Simulation summary

B2 TiCo (Pm-3m), (111) surface by r²SCAN → surface energy 2.71 J/m²
Hg12Cd11TiO24 (C2/m, no. 12) by r²SCAN → shear modulus 14 GPa, Young's modulus 39 GPa
chalcopyrite BeGeP2, (110) surface plane, atoms: as cut by r2SCAN+rVV10 → semilocal ionisation energy 5.37 eV, semilocal electron affinity 4.27 eV
Pd2AgAl (I4/mmm, no. 139) by r²SCAN → net magnetic moment 0.00 μB per atom
AlTa3N4 (Pm-3m) by r²SCAN → volume 10.3 Å³ per atom
ZrPd5Si (P4/mmm), (113) surface by r²SCAN → surface energy 1.74 J/m²
AuHf8Zr7O32 (P1) by HSE → calculated band gap 1.98 eV
ThHf7O16 (Fm-3m, no. 225) by r2SCAN0 → volume 11.1 Å³ per atom
Mg3In2S6 (C2/m) by DD-r2SCANH with spin-orbit coupling → calculated band gap 2.71 eV
CsCu2Se3 (Cmcm, no. 63) by r2SCAN+rVV10 → shear modulus 11 GPa, Young's modulus 30 GPa
Ta2NbAu2 (I4/mmm) by r²SCAN → net magnetic moment 0.00 μB per atom
Y2InAl2 (Cmmm, no. 65) by r2SCAN+rVV10 → elongation of the equilibrium shape 1.13, flatness of the equilibrium shape 1.046, share of the equilibrium shape on its main form of face 28 %, mean surface energy of the equilibrium shape 1.32 J/m², formation energy of a 5 nm particle -0.340 eV per atom, sphericity of the equilibrium shape 0.95
CePt2In2 (P21/m) by r2SCAN+rVV10 → formation energy -0.89 eV per atom
CrNbTe5 (P21/m, no. 11) by r2SCAN+rVV10 → calculated band gap 0.00 eV
orthorhombic CaZrO3 (Pnma, no. 62) by r²SCAN → density 4.62 g/cm³, cohesive energy 6.85 eV/atom [observed: density 4.621 g/cm³ (perovskite type, X-ray cell volume)]
Ta4Nb2C5 (C2/m, no. 12), isolated Mn impurity by r²SCAN → heat of solution of Mn 0.80 eV, heat of solution of Mn at saturation 0.80 eV, change of volume by one atom of Mn -0.6 Å³